Simulation summary

We ran BEEF-vdW on tetragonal LiLaSiO₄ (lithium lanthanum orthosilicate) (I4̄, No. 82) (compare: mixture) and found that its energy of formation ΔEf at the BEEF-vdW level is -2.983 eV per atom, its standard deviation σ_BEEF of the formation energy E_f is 0.255 eV per atom, its spread of ΔE = E − E(competing-phase mixture) is 13 meV/atom and its fraction of ensemble samples in which its formation from the competing phases is energetically favourable is 0.0 %.

When hexagonal HfZrTi₂Al₂ (P6̄m2, No. 187) (compare: mixture) is calculated with BEEF-vdW, the energy of formation ΔEf at the BEEF-vdW level is -0.324 eV per atom, the standard deviation σ_BEEF of the formation energy E_f is 0.018 eV per atom, the spread of ΔE = E − E(competing-phase mixture) is 9 meV/atom and the fraction of ensemble samples in which its formation from the competing phases is energetically favourable is 0.0 %.